Within RPBE//r²SCAN+rVV10, the etch step (*O)3SiF + H2O(g) → (*O)2SiF(OH) + *OH (H2O breaking the Si-O back bond; biaxially strained by +2%) on α-cristobalite SiO2(101) at a single-silanol coverage of 4.9 groups/nm² (simulation cell of 1.70 nm²) (remark: r2SCAN+rVV10 missed its lab check on barriers; a higher saddle may lie on the way) is found to have an E_a (from the adsorbed state) of 1.82 eV, a TS energy relative to isolated reactants of 1.48 eV and a reverse barrier height of 0.60 eV.
Within ωB97M-V//r²SCAN+rVV10, the etch step (*N)2(*NH)Si(NH2) + HF(g) + H2O(g) → (*N)(*NH)SiF(NH2) + *NH + H2O(g) (HF breaking the Si-N back bond (to *N), with H2O as the proton's relay) on β-Si3N4(0001) with 6.0 NH2 and 6.0 NH per nm² (1.50 nm² cell) (remark: r2SCAN+rVV10 missed its lab check on barriers) is found to have an E_a from the adsorbed state of 2.33 eV, a transition state energy with respect to the separated reactants of 1.02 eV and a reverse reaction barrier with the products still adsorbed of 0.88 eV.
Within r²SCAN+rVV10, the reaction AsH2C(CH3)3(g) → AsHC(CH3)3* + H* (dissociative adsorption; AsHC(CH3)3 goes to the Ge rest atom and H to the Ge adatom) at an adatom and the nearest rest atom (bare Ge and bare Ge) on clean Ge(111)-2×2 with adatoms (1.66 nm² cell) (remark: this method missed its lab check on barriers) is found to have an E_a from the adsorbed state of 0.13 eV, an E_TS relative to separated reactants of -0.41 eV, an activation energy of the reverse reaction of 0.84 eV and an overall activation energy, largest rise from any state to a later one of 0.13 eV.
Within rev-vdW-DF2//r²SCAN+rVV10, the reaction O-H* + O-Zr(C5H5)(NMe2)2* → (O)2Zr(C5H5)(NMe2)* + HNMe2 (later ligand exchange; following O-H* + ZrCp(NMe2)3 → O-Zr(C5H5)(NMe2)2* + HNMe2; the grafted Zr is bonded to one O of the surface) on Si(100)-2×1 surface with one OH and one H per dimer and all OH groups aligned on one side of the row (in-plane supercell area of 1.18 nm²) (remark: r2SCAN+rVV10 missed its lab check on barriers; may be largely strain) is found to have an activation energy E_a of 0.29 eV, an E(TS) − E(adsorbed products) of 0.81 eV and an overall energy barrier including desorption (largest rise from any state to a subsequent one) of 0.56 eV.
Within RPBE//r²SCAN+rVV10, the reaction SbH3(g) → SbH2* + H* (dissociative adsorption; SbH2 goes to the In atom and H to the P atom) at the two atoms of one dimer (bare In and bare P) on clean InP(001)-2×4 with mixed dimers (2.77 nm² cell) (remark: r2SCAN+rVV10 missed its lab check on barriers) is found to have an activation energy E_a measured from the adsorbed state of 0.57 eV, a TS energy relative to isolated reactants of 0.56 eV and an activation barrier for the reverse reaction of 1.44 eV.
Within RPBE//r²SCAN+rVV10, the reaction H2 → H* + H* (dissociative adsorption) on bare cubic TaN(100), distorted (A = 1.54 nm² per surface cell) (remark: r2SCAN+rVV10 missed its lab check on barriers; its electronic state is in doubt; other bonds change too; the ideal slab's distortion is peculiar to this cell) is found to have an E_a from the adsorbed state of 0.38 eV, an E_TS relative to separated reactants of 0.55 eV, an activation energy of the reverse reaction of 1.29 eV and an overall activation energy, largest rise from any state to a later one of 0.55 eV.
The reaction O-H* + SiMeCl3 → O-SiMeCl2* + HCl (first ligand exchange) on hydroxylated monoclinic HfO2 (-111) with terminal and bridging OH densities of 2.3 and 2.3 nm⁻² respectively (in-plane supercell area of 1.31 nm²) was studied in rev-vdW-DF2//r²SCAN+rVV10 (remark: r2SCAN+rVV10 missed its lab check on barriers; a lower path may exist), where its forward activation energy E_a (from the initial state) equals 0.56 eV, its TS energy relative to isolated reactants equals -0.15 eV, its backward barrier from an intermediate equals 1.31 eV and its overall energy barrier including desorption (largest rise from any state to a subsequent one) equals 0.67 eV.
Within rev-vdW-DF2 on r²SCAN+rVV10 geometries, the reaction Si-O + NH3 → Si-NH2 + H-O of one molecule with one Si-O bond in glassy La2Si2O7 (one reaction site chosen for a low transition state: 1.62 Å bond, attacked Si 4-fold coordinated by O, leaving O linked to 1 Si and 2 La, making angles of 85° and 125° with the bond) (remark: barely checked against measurements; a learned potential made the glass; other bonds change too; probably about 0.2 eV too low, to judge by coupled cluster on molecules; the search is unsure in glasses with a metal; the highest of 3 saddles; includes the molecule's move from another atom, where it may react more easily; a higher saddle may lie on the way) is found to have an activation energy relative to the molecule's lowest-energy state next to the bond of 1.52 eV.
Within r²SCAN+rVV10, the reaction Si-O + HBr → Si-Br + H-O of one molecule with one Si-O bond in amorphous Si40O70 (SiOₓ, x = 1.75) (at the bond with the lowest TS energy found) (remark: barely checked against measurements; the glass is a bond-switching model; probably about 0.2 eV too low, to judge by coupled cluster on molecules) is found to have an activation energy relative to the molecule's lowest-energy state next to the bond of 0.48 eV.
The reaction N-GaMe2* + NH3 + NH3 → N-GaMe(NH2)* + CH4 + NH3 (co-reactant's ligand exchange; following N-H* + GaMe3 → N-GaMe2* + CH4; the grafted Ga is bonded to one N and one NH2 of the surface) on (NH2 + H)/GaN(10-10) at a coverage of one NH2 on each surface Ga and one H on each surface N (in-plane supercell area of 0.99 nm²) was studied in rev-vdW-DF2//r²SCAN+rVV10 (remark: r2SCAN+rVV10 missed its lab check on barriers; a higher saddle may lie on the way; a lower path may exist), where its activation energy E_a measured from the adsorbed state equals 2.24 eV, its TS energy relative to isolated reactants equals 1.38 eV and its E(TS) − E(adsorbed products) equals 2.12 eV.
The reaction Si-H + NH3 → Si-NH2 + H2 of one molecule with one Si-H bond in silicon-rich hydrogenated amorphous silicon nitride (SiN:H) with 13% H (modelled as Si52N56H16) (mean over 3 typical bonds) was studied in r²SCAN+rVV10 (remark: barely checked against measurements; the glass is a bond-switching model; probably about 0.2 eV too low, to judge by coupled cluster on molecules; at some sites a higher saddle may lie on the way; at some sites it includes the molecule's move from another atom, where it may react more easily), where its activation energy relative to the molecule's lowest-energy state next to the bond equals 1.43 eV.
The ligand transfer F* + AlCl(CH3)2 → Cl* + AlF(CH3)2, which hands Cl to a top Hf atom (originally bonded to 6 F; already with 1 Cl in place of as many F) on HfF4(100) (1.52 nm² cell) was studied in ωB97M-V//r²SCAN+rVV10 (remark: r2SCAN+rVV10 missed its lab check on barriers; a higher saddle may lie on the way; a lower path may exist; the saddle may be that of another motion), where its E_a from the adsorbed state equals 0.78 eV, its transition state energy with respect to the separated reactants equals -1.07 eV, its reverse reaction barrier with the products still adsorbed equals 0.33 eV and its overall barrier including desorption (largest rise from any state to a later one) equals 2.11 eV.
The etch step (*As)2(*AsH)InF → the surface without it + InF(g) (InF leaving; once the site has reacted with 1 HF) on bare InAs(110) surface (surface area of 1.57 nm² per cell) was studied in rev-vdW-DF2//r²SCAN+rVV10 (remark: not checked against measurements; it's only for a move to another site; the saddle may be that of another motion), where its barrier height equals 1.71 eV, its reverse reaction barrier with the products still adsorbed equals 0.70 eV and its overall barrier including desorption (largest rise from any state to a later one) equals 1.75 eV.
Within rev-vdW-DF2//r²SCAN+rVV10, the reaction O-Co(C5H5)* + H2O → O-Co(OH)* + CpH (co-reactant's ligand exchange; following O-H* + CoCp2 → O-Co(C5H5)* + CpH; the grafted Co is bonded to one O and two OH of the surface) on (0001)-oriented α-Al2O3 with a hydroxylated surface, 15.3 bridge-bonded OH per nm² (A = 1.37 nm² per surface cell) (remark: r2SCAN+rVV10 missed its lab check on barriers; a higher saddle may lie on the way; the reference surface isn't in its lowest form; the reference surface relaxed to a lower form; the surface rearranged as it relaxed) is found to have an E_a from the adsorbed state of 1.20 eV, an E_TS relative to separated reactants of 0.56 eV, a reverse activation barrier measured from the adsorbed final state of 0.33 eV and an overall energy barrier including desorption (largest rise from any state to a later one) of 1.44 eV.
The reaction Ga(CH3)3(g) → Ga(CH3)2* + CH3* (dissociative adsorption; Ga(CH3)2 goes to the As atom and CH3 to the Ga atom) at two bonded surface atoms (bare Ga and bare As) on clean GaAs(111)A-2×2 (1.66 nm² cell) was studied in HSE06-D3(BJ)//r²SCAN+rVV10 (remark: r2SCAN+rVV10 missed its lab check on barriers), where its E_a from the adsorbed state equals 0.08 eV, its E_TS relative to separated reactants equals -0.74 eV, its activation energy of the reverse reaction equals 0.67 eV and its overall activation energy, largest rise from any state to a later one equals 0.08 eV.
The reaction Br* + H* → HBr(g) (recombinative desorption) at two neighbouring top atoms (Ge-Br and Sn-H) on Ge(111) surface with all other surface sites capped by H (A = 1.25 nm² per surface cell) was studied in HSE06-D3(BJ)//r²SCAN+rVV10 (remark: r2SCAN+rVV10 missed its lab check on barriers; no saddle was found), where its forward activation energy equals 2.25 eV.